crystal & case & theory & remark & initial-state O 1s core-level binding energy shift relative to the O average in the defect-free film [eV] & change in the atom's initial-state O 1s binding energy on introducing the defect [eV] \\
\hline
low-density amorphous structure of InGaZnO$_{4}$ at 5.24 grams per cubic centimetre & O atom (bonded to 1 In, 1 Ga and 1 Zn; 3.39 Å from the defect) at an O vacancy (charge 0; the missing O was bonded to 2 In, 1 Ga and 1 Zn; nearest metals Ga at 1.6 Å, Zn at 1.7 Å, In at 2.5 Å, In at 3.2 Å and Ga at 3.8 Å) & r2SCAN & not checked against measurements; a learned potential made the glass; with the core hole its sign may differ & -0.29 & -0.42 \\
amorphous In-Ga-Zn-O (In:Ga:Zn = 2:1:1) & O atom (of a hydroxyl; neighbours Ga at 1.89 Å (which has 4 O), In at 2.22 Å (6 O); H at 0.966 Å; 0.97 Å from the defect) at interstitial H (charge +1; as a hydroxyl; nearest metals Ga at 2.5 Å, In at 2.7 Å, In at 3.0 Å, In at 3.3 Å and Zn at 3.5 Å) & r2SCAN & not checked against measurements; a learned potential made the glass; without the cell's charged background, about 0.2 eV higher per unit of positive charge; with the core hole its sign may differ & 1.44 & 1.67 \\